First-principles data

Sr2Cu4SnSb3 [#115] by r²SCAN => ΔHf -0.49 eV atom⁻¹
Y3Pd7Ga4 [#12] by r²SCAN => ΔHf -0.89 eV atom⁻¹
K4Mg3MnF12 [Im-3m] by r2SCAN+U => ΔHf -3.45 eV atom⁻¹
Tl6Fe3Cl14 [P1] by r2SCAN+U+rVV10 => ΔHf -1.14 eV atom⁻¹
TiNiCu [Pnma] by r²SCAN => ΔHf -0.31 eV atom⁻¹
Sr4Al5Ge6 [#36] by r²SCAN => ΔHf -0.46 eV atom⁻¹
Zr3Au4Ge2 [#189] by r²SCAN => ΔHf -0.61 eV atom⁻¹
MoNi9Zn2 [P4/mmm] by r²SCAN => ΔHf -0.11 eV atom⁻¹
ScPdGe [P-6m2] by r²SCAN => ΔHf -0.93 eV atom⁻¹
Cs2TlSbF6 [R3] by r²SCAN => ΔHf -2.59 eV atom⁻¹
KCdGeP2 [#2] by r2SCAN+rVV10 => ΔHf -0.35 eV atom⁻¹
C11H12N4O3S [#2] by r2SCAN+rVV10 => ΔHf -0.24 eV atom⁻¹